Crystal & Space group & Theory & Result \\
\hline
Sn₂La₅Ge & Pbam, no. 55 & r²SCAN & average QTAIM atomic volume of La 28.0 Å^3; average QTAIM atomic volume of Sn 45.0 Å^3; average QTAIM atomic volume of Ge 38.3 Å^3 \\
Ta2FeSi2 & C2/m & r²SCAN & mean Bader charge on tantalum atoms 1.11 e; mean Bader charge on iron atoms -0.71 e; mean Bader charge on silicon atoms -0.76 e \\
Ca3Si2As4 & P21/c & r2SCAN shifted to the HSE06 gap & index of refraction along b at a wavelength of 589 nm 3.52; refractive index at 589 nm for light polarized at 3° to a 3.60; refractive index at 589 nm for light polarized nearly perpendicular to the ab plane 3.86 \\
NiCu₃Rb₂F₁₂ & C2, no. 5 & r2SCAN+U & net magnetization 0.0 μ_B/atom \\
Np₂H₂Br₃Cl & P3m1, no. 156 & r2SCAN+rVV10 & volume per atom 23 Å³ per atom \\
MgCr₂O₁₀P₂ & P1̄, no. 2 & r2SCAN+U & net magnetization 0.3 μ_B/atom \\
Y6Ge3S14 & P3 & r²SCAN & splitting of the top two valence bands 0.99 eV \\
Mg8PdIn2 & Immm & r²SCAN & imaginary dielectric function ε2 (interband only) at 3 eV 8.2; imaginary dielectric function ε2 (interband only) at 5 eV 2.1 \\